DFT results

When the (31-44) TB in MoP (WC structure) is calculated with PBEsol + Landauer transport (remark: the same calculation in r2SCAN missed its lab check on pure metals' clean boundaries), the area-normalized resistance is 1.80 fΩ m², the average probability of electron reflection is 56.1 % and the specific Landauer conductance (per unit area) is 0.3113 ×10¹⁵ S/m².

We ran r2SCAN on HSE06 geometries on a substitutional B impurity paired with a C interstitial in diamond cubic silicon [Fd-3m] (charge 0, spin 1/2, about C2v symmetry, nucleus: Si with 4 Si at 2.34 to 2.36 Å, 6.57 Å from the atom with the most spin, mean of 4 alike) (remark: rough, as it's sensitive to the k-mesh; the isotropic part lacks core polarization) and found that its Si-29 contact hyperfine constant is -5.90 MHz and its silicon-29 dipolar hyperfine coupling constant (A∥ − A_iso)/2 is -0.42 MHz.

We ran rev-vdW-DF2//r2SCAN+rVV10 on the reaction BH3(g) → BH2* + H* (dissociative adsorption) at neighbouring atoms of two dimers in one row (bare Ge and bare Ge) on unpassivated, adsorbate-free Ge(001) surface, 2×1 (2.56 nm² cell) (remark: r2SCAN+rVV10 missed its lab check on barriers) and found that its forward reaction barrier from the adsorbed state is 0.64 eV, its ETS − E(separated reactants) is -0.54 eV and its barrier for the reverse reaction is 0.42 eV.

We ran r²SCAN on La–Ti co-doped polar o-phase HfO2 (Pca2_1) with La on 12.5% and Ti on 6.25% of cation sites, compensated by vacancies on 3.12% of O sites (stress-free, one quasi-random Hf26La4Ti2O62 cell) (remark: not checked against measurements; the polar phase is strongly distorted; uncertain, as one strain is very soft) and found that its bulk modulus (Voigt–Reuss–Hill average) is 167 GPa and its shear modulus (Voigt–Reuss–Hill average) is 68 GPa.

When an O atom (bonded to 3 In; 3.62 Å from the defect) at an O vacancy (charge 0; the missing O was bonded to 4 In; nearest metals In at 1.6 Å, In at 1.8 Å, In at 2.2 Å, In at 2.5 Å and In at 3.6 Å) in amorphous In2O3 is calculated with HSE06 on r2SCAN geometries (remark: such values missed their lab check; a learned potential made the glass), the NQCC C_Q for ¹⁷O is 5.15 MHz.

We ran LAK on r2SCAN geometries on P-doped Si3Ge (P-4m2, 0.694% of Si sites substituted, 2.5×10²⁰ cm⁻³) (ordered alloy, periodic array of neutral dopants, site beside 4 Si, at the undoped r2SCAN lattice, site symmetry -42m, no spin-orbit coupling) (remark: the same calculation in HSE06 missed its lab check; another form is close in energy, and other methods may prefer it) and found that its rigid-band electron optical effective mass of the undoped host at equal carrier density is 0.450 m_0 and its unscreened plasma energy of the undoped host in the rigid-band approximation at the same electron concentration is 0.877 eV.

We ran r2SCAN+rVV10//rev-vdW-DF2 on *BHN(C(CH3)(NCH3))(CH3) → *Me-amd + *BH over Rh(111) (Me-amd: N,N'-dimethylacetamidinate) (remark: the same calculation in rev-vdW-DF2 missed its lab check; only an estimate, as no saddle converged; the slab's lower magnetic state isn't used) and found that its forward activation barrier from the adsorbed reactant is 0.85 eV.

When the reaction [C4H10O3P]H* + Ru(EtCp)2 → [C4H10O3P]Ru(EtCp)* + EtCpH (Ru(EtCp)2 = bis(ethylcyclopentadienyl)ruthenium) at a full inhibitor layer of butylphosphonic acid (bound by BuPO3H2 → PC4H10O3* + ½ H2; 5.7 per nm²) on bare Ru(0001) (1.57 nm² cell, gas at 10 Pa) is calculated with transition-state theory on r2SCAN+rVV10 (remark: not checked against measurements; from a constrained structure, not a true saddle; the reference layer relaxed to a lower form; with estimated vibrations), the Arrhenius activation energy at 250 °C, relative to the adsorbed state is 7.36 eV, the log10 A (s⁻¹), reaction from the adsorbed state, 250 °C is 12.8, the log10 of the rate constant from the adsorbed state in s⁻¹ at 250 °C is -58.0 and the log10 of the reactive sticking probability at 250 °C is -69.8.